* amorphous InGaZnO4 (cooled at 270 K/ps), O atom (bonded to 3 In and 1 Zn; 3.32 Å from the defect) at an O vacancy holding two H (charge 0; as two H on metals; the missing O was bonded to 2 In and 2 Ga; nearest metals Ga at 1.8 Å, In at 2.1 Å, Ga at 2.4 Å, In at 2.5 Å and In at 3.6 Å): r²SCAN (remark: not checked against measurements; a learned potential made the glass; with the core hole its sign may differ) ΔEB(O 1s, initial state) with respect to the pristine-film O average 0.41 eV, initial-state O 1s core-level binding energy shift relative to the same atom in the defect-free structure 0.12 eV
* CH₃C(CH₃)C(CH₃)CH₃* dissociation to CH₃C(CH₂)C(CH₃)CH₃* + H* at the (0001) surface of ruthenium: harmonic transition-state theory on optB88-vdW//rev-vdW-DF2 (remark: the same calculation in rev-vdW-DF2 missed its lab check on barriers) decadic logarithm of the forward rate coefficient in s⁻¹ at 200 °C 9.9, decadic logarithm of the forward rate coefficient in s⁻¹ at 300 °C 10.3, decadic logarithm of the forward rate coefficient in s⁻¹ at 400 °C 10.6, log10 of the backward rate constant in site⁻¹ s⁻¹ at 300 °C and unit coverages 5.4, log10 of the fraction of gas-phase collisions with the surface that lead to reaction at 300 °C 0.0
* α-cristobalite SiO2(101) with 4.9 single silanols per nm², reaction O-Sn(NMe2)3* → O-Sn(NMe2)(NMeCH2)* + HNMe2 (hydrogen transfer between ligands; following O-H* + Sn(NMe2)4 → O-Sn(NMe2)3* + HNMe2; the grafted Sn is bonded to one O of the surface), 1.63 nm² cell: HSE06-D3(BJ)//r2SCAN+rVV10 (remark: not checked against measurements; other bonds change too) reaction energy to the separated products -0.09 eV, ΔEr to the adsorbed product state, prior to desorption -0.18 eV, desorption energy of the gas-phase product 0.09 eV
* C₂H₅* dissociation to CH₃CH* and H* on NiSi(010) with mixed Ni/Si termination (indexed with b < a < c): rev-vdW-DF2 (remark: not checked against measurements) reaction energy with each species adsorbed separately -0.06 eV
* CH₃ on Si(100)-(2×1) with each dimer atom capped by a single Cl, adsorbed without dissociation, 0.85/nm²: r2SCAN+rVV10 (remark: a bond of the surface opens) surface distortion energy 2.61 eV, energy cost of distorting the adsorbate from its free geometry to its adsorbed geometry 0.34 eV, ΔE_int of the deformed adsorbate and slab -3.72 eV, non-local van der Waals contribution to the adsorption energy -0.20 eV, zero-point vibrational energy difference upon adsorption 0.19 eV, maximum adsorbate vibrational wavenumber (harmonic approximation) 3124 cm-1
* amorphous HfO₂ surface with an OH density of 6.7 nm⁻², reaction Hf(NMe2)4 → HfC8H24N4(H)* (in which the surface's O-H bond parts, with what it took from the surface in brackets; Hf(NMe2)4 = tetrakis(dimethylamido)hafnium) at a full inhibitor layer of trimethoxy(propyl)silane (bound by Si(nPr)(OMe)3 + H* → SiC5H13O2* + CH4O; 2.5 per nm²), 1.19 nm² periodic slab model: r2SCAN+rVV10 (remark: not checked against measurements; an unconfirmed saddle; one patch of a glass that a learned potential made) TS energy relative to separated reactants 0.32 eV, activation barrier relative to the adsorbed state 1.01 eV, increase in TS energy caused by the inhibitor, relative to the uninhibited surface, each at its best site 2.77 eV
* Al+P co-substituted Hf₀.₅Zr₀.₅O₂ with the tetragonal P42/nmc structure (cation-site fractions: 9.38% Al, 9.38% P), cell and ions relaxed to zero stress, single Hf₁₃Zr₁₃Al₃P₃O₆₄ SQS cell: LDA (remark: not checked against measurements; the tetragonal cell is distorted, and is tetragonal only on average) smallest pseudocubic lattice constant 4.925 angstrom, intermediate edge length of the pseudocubic cell 5.046 angstrom, longest pseudocubic lattice parameter 5.109 angstrom
* clean TiN(100) surface, reaction RuCp2 → C10H9Ru* + H* (by C-H scission, on the surface's metal atoms; RuCp2 = bis(cyclopentadienyl)ruthenium) at a full inhibitor layer of butanal (bound by butanal → C4H7O* + ½ H2; 5.6 per nm²), 1.78 nm² supercell, gas pressure 10 Pa: transition-state theory on rev-vdW-DF2//r2SCAN+rVV10 (remark: not checked against measurements; from a constrained structure, not a true saddle; its electronic state is in doubt; with estimated vibrations) log10(k/s⁻¹) from the adsorbed state at 250 °C -41.3